Computed values

Crystal & Symmetry & System & Method & Remark & Result & expt. \\
\hline
Cu₇Ga & Fm3̄m & - & r2SCAN & - & modulus of elasticity in shear 52 GPa; Young's modulus E 141 GPa & - \\
CaLaCo₄As₄ & P4/mmm & - & PBEsol & - & modulus of elasticity in shear 50 GPa; Young's modulus E 129 GPa & - \\
Sc₅Al & Cmmm & - & r2SCAN & - & heat of formation -0.14 eV per atom & - \\
Ba2CrO4 & P21/c & (010) surface & r2SCAN & - & E_surf 0.71 J/m² & - \\
HgSn₃SbP & P2₁/m & (101̄) facet & r2SCAN+rVV10 & - & E_surf 0.43 J/m² & - \\
HfZrCoAs & P21/m & (012) surface & r2SCAN & - & E_surf 1.53 J/m² & - \\
BeHf₆N₄ & R3̄m & - & r2SCAN & - & γ (most stable face and termination) 1.68 J/m²; WF of the most easily formed facet in its most stable termination 3.22 eV & - \\
WMn₂B₄ & Immm & pair: Mn W & PET-OMATPES, in a cluster expansion on structures that the potential relaxed and DFT didn't & - & order–disorder transition temperature from an MLIP-based cluster expansion 1930 K; proportion of antisites at 1000 K predicted by a cluster expansion of machine learning interatomic potential energies 4.9 %; cluster-expansion ordering energy based on a machine-learned interatomic potential 48 meV atom⁻¹ & - \\
CsYZnTe3 & Cmcm & - & the study of doping limits (r2SCAN, against HSE06's band edges) & - & n-type Fermi-level pinning position below the conduction band edge 0.37 eV; p-type dopability limit above the valence band edge -0.53 eV & - \\
Hf₃ZrN & Cm & (001) facet & r2SCAN & - & E_surf 1.94 J/m² & - \\
iridium monoboride & P6̄m2 & - & PBEsol & - & heat of formation -0.21 eV per atom & - \\
Cu₇Ge & Pmmn & - & r2SCAN & - & bulk modulus B_0 153 GPa & - \\
ZrGa₈C₇ & R3̄m & - & HSE06 & - & atomic volume 12.3 A^3/atom & - \\
9R-barium metasilicate & - & - & r2SCAN & without LO-TO splitting & ω_max(Γ) 802 cm-1 & - \\
BaSn₂Cl₆ & P2₁/c & (101) facet & r2SCAN+rVV10 & - & IE (semilocal DFT) 6.56 eV; semi-local DFT electron affinity (EA) 2.76 eV & - \\
GeSiTe3 & P21/c & - & r2SCAN & - & atomic volume 36.1 A^3/atom & - \\
Y₄C₅ & P2/m & (101̄) facet & r2SCAN & - & E_surf 1.18 J/m² & - \\
MgCd₂Se₂S & Cmc2₁ & Zn interstitial (Znᵢ) & r2SCAN & - & binding energy (BE) of one additional Zn atom -2.10 eV; voltage on addition of one Zn atom -1.05 V; relaxation volume of one Zn interstitial 15.9 Å3; change in total magnetization of the cell upon insertion of one Zn atom 0.00 Bohr magnetons & - \\
Be₃₁CoO₃₂ & Fmm2 & - & r2SCAN & - & theoretical density 3.04 g/cc; signed distance to the hull of all other phases (positive above) 37 meV atom⁻¹; cohesive energy 6.22 eV per atom & - \\
KTaO3 & Pnma & - & r2SCAN & - & theoretical density 5.87 g/cc; signed distance to the hull of all other phases (positive above) 281 meV atom⁻¹; cohesive energy 6.11 eV per atom & KTaO3 (cubic perovskite, Pm-3m): density = 7.012 g/cm³ \\
Sc₂MgHf & P6̄m2 & - & r2SCAN, with faces that a learned potential relaxed and DFT didn't & - & energy of formation of a 5 nm nanocrystal based on surface slabs optimised with an ML potential instead of DFT 0.281 eV per atom & - \\
Mg₅ZnO₆ & C2/m & - & r2SCAN & - & theoretical density 4.20 g/cc; signed distance to the hull of all other phases (positive above) 14 meV atom⁻¹; cohesive energy 5.00 eV per atom & - \\
Ti₂WIn & Fm3̄m & - & r2SCAN & - & heat of formation -0.11 eV per atom & - \\
SrPbGeO4 & P212121 & - & r2SCAN & - & total magnetic moment per atom 0.00 μ_B/atom & - \\